DFT results

HSE06 run on YScAgCu (space group P4mm), neutral Ag-on-Y antisite, 32-atom cell, from the pure elements (remark: doubtful: it includes the strain energy of another functional's geometry) finished: E_form = 0.65 eV
HSE06 run on Y-Au-Zn compound YAu4Zn3 (space group R-3m, no. 166), (10-10) surface plane, 6.4 Å thick film finished: electronic density of states near the Fermi level (within about 0.2 eV) = 0.342 states/eV per atom
rVV10 run on Sn2S3Te (space group C2/m), sheet, 2 layers finished: computed band-gap energy = 0.42 eV
evGW0@PBEsol run on Ir1 S1 Sb1 (space group Pca21, no. 29), (100) surface plane, 6.0 Å thick film finished: computed band-gap energy = 0.95 eV
EAM (force field) run on Ag-Al compound AgAl3 (space group P4/nmm, no. 129), (101) surface plane, 11.3 Å thick film finished: γ_surf = 1.08 J m⁻²
PET-OMat-S (machine-learned potential) run on Cr2GaC (chromium gallium carbide) (space group R3m, no. 160) finished: softest optical mode frequency at q = 0 (negative if unstable) = 124.9 cm⁻¹
r2SCAN+D3(BJ) run on Yb-Pb compound YbPb (space group P4/mmm, no. 123), neutral vacancy on the Pb sublattice (V_Pb), 32-site supercell (remark: doubtful) finished: electronic density of states near the Fermi level (within about 0.4 eV) = 0.385 states/eV per atom
SOGGA run on Hf2ZrTiN4 (hafnium zirconium titanium nitride) (space group P4/mmm, no. 123), C dopant on a N site (C_N) (next to 4 Hf and 2 Zr), 1 out of 16 (remark: doubtful: it includes the strain energy of another functional's geometry) finished: substitutional energy = 1.90 eV
MACE-MPA-0 (machine-learned potential) run on InAu7Ge2 (space group I4/mmm) finished: elastic modulus C11 = 100.4 GPa, elastic modulus C12 = 78.66 GPa, elastic modulus C13 = 87.39 GPa, elastic modulus C33 = 100.7 GPa, elastic modulus C44 = 12.43 GPa
PBEsol run on Li2O (lithium oxide) (space group Pnma, no. 62) finished: cell length a = 5.066 Å, cell length b = 3.093 Å, cell parameter along the c axis = 5.835 Å
HISS run on SrLaPt2P2 (space group P-3m1), (11-20) surface, 4.1 Å film (remark: doubtful: it includes the strain energy of another functional's geometry) finished: γ_surf = 1.19 J m⁻²
PET-MAD-S 1.6 (machine-learned potential) run on Al1 Ga4 N1 P4 (space group Cm, no. 8) finished: longitudinal sound velocity vl (polycrystalline) = 6.432 km/s, shear sound speed (polycrystalline) = 3.776 km/s, Debye temperature from elastic wave velocities = 474.2 K
r2SCAN run on IrGe4 (iridium germanide) (space group P3121, no. 152), Fe dopant on an Ir site (Fe_Ir), 1 out of 6 finished: cell length a = 6.210 Å, cell parameter along the c axis = 7.771 Å, mean distance between the dopant and its 8 nearest neighbours = 2.454 Å, ΔV/V (per-atom volumes) = -1.136 %
LDA run on Y3ScBiTe3 (yttrium scandium bismuth telluride) (space group Amm2, no. 38) finished: atomic volume = 27.0 Å3/atom
r2SCAN run on S1 Sb2 Te2, two-dimensional structure finished: cell length a = 4.161 Å, cell length b = 7.359 Å, geometric thickness (center to center of the outermost atoms) = 7.543 Å
r2SCAN run on NiAuSn4 (space group P21/c), (010) surface, 12.7 Å film finished: work function φ = 4.45 eV